Calculated properties

Crystal  Space group  Case  Method  Remark  Result
BaMn2As2O  P4/mmm  neutral As vacancy (V_As), 24-atom cell  hybrid DFT (HSE06)  -  density of states N(E) averaged over approximately EF ± 0.4 eV 0.261 states/eV per atom; total spin magnetic moment of the cell 0.001 μ_B; largest local magnetic moment (spin contribution) 3.957 μ_B
Fe6IrGa  R-3m  neutral Ir vacancy (V_Ir), 32-atom cell  DFT (PBEsol)  -  density of states N(E) averaged over approximately EF ± 0.4 eV 0.850 states/eV per atom; spin polarisation in the vicinity of the Fermi level -20.03 %; total spin magnetic moment of the cell 59.39 μ_B; largest local magnetic moment (spin contribution) 2.660 μ_B
Zr3S3Se2Te  P3m1  -  DFT-LDA  doubtful  density of states N(E) averaged over approximately EF ± 0.4 eV 0.201 states/eV per atom
FeB-type zirconium monogermanide  -  As at the Ge position (As_Ge), 1 in 16  hybrid DFT (HSE06)  -  density of states N(E) averaged over approximately EF ± 0.4 eV 0.257 states/eV per atom